GGA-PBE predicts that the (11-20) surface of InGaPSb (R3m) (8.6 Å film) has a surface energy γ of 0.23 J m-2.

r²SCAN predicts that the (100) face of GePtSiTi (Pmn21, No. 31) (7.2 Å film) (remark: doubtful: it includes the strain energy of another functional's geometry) has a surface energy γ of 1.65 J m-2.

r²SCAN+D4 gives the (110) face of CdTe (7.0 Å film) a surface energy γ of 0.37 J m-2.

r²SCAN predicts that the (11-20) surface of CuPt-ordered GaAlAs2 (R3m) (10.0 Å film) (remark: doubtful: it includes the strain energy of another functional's geometry) has a surface energy γ of 0.81 J m-2.

GGA-PBE gives the (100) face of C54 Ge2Ti (Fddd, No. 70) (3.8 Å film) a surface energy γ of 1.36 J m-2.

GGA-PBEsol gives the (10-10) surface of AuCuSn2 (P-3m1) (14.7 Å film) a surface energy γ of 0.82 J m-2.

PET-OMAD-S (machine-learned potential) gives the (001) face of Ba2IrO4 (I4/mmm, No. 139) (6.5 Å film) a surface energy γ of 0.46 J m-2.

GGA-PBEsol gives the (100) face of Al2N5Sc3 (C2/m, No. 12) (8.8 Å film) a surface energy γ of 3.07 J m-2.

SevenNet-l3i5 (machine-learned potential) gives the (001) face of rock-salt BrTl (Fm-3m, No. 225) (10.2 Å film) a surface energy γ of 0.07 J m-2.

GGA-PBEsol gives the (11-20) face of WC-type NNb (4.4 Å film) a surface energy γ of 3.25 J m-2.

GGA-PBEsol predicts that the (001) face of B12Zr (Fm-3m, No. 225) (3.7 Å film) has a surface energy γ of 3.89 J m-2.

GGA-PBE gives the (100) face of BiNaY (I4/mmm, No. 139) (9.6 Å film) (remark: doubtful: it includes the strain energy of another functional's geometry) a surface energy γ of 0.57 J m-2.

MACE-MPA-0 (machine-learned potential) gives the (001) face of AgGeZr (I4/mmm, No. 139) (7.2 Å film) a surface energy γ of 1.39 J m-2.

GGA-PBEsol predicts that the (11-20) face of AlAsInSb (R3m, No. 160) (6.4 Å film) has a surface energy γ of 0.52 J m-2.

WC gives the (100) face of AgInSe2 (P4/nmm, No. 129) (7.9 Å film) (remark: doubtful: it includes the strain energy of another functional's geometry) a surface energy γ of 0.47 J m-2.

rev-vdW-DF2 gives the (100) surface of BiYO2Te (I4mm) (7.8 Å film) (remark: doubtful: it includes the strain energy of another functional's geometry) a surface energy γ of 0.93 J m-2.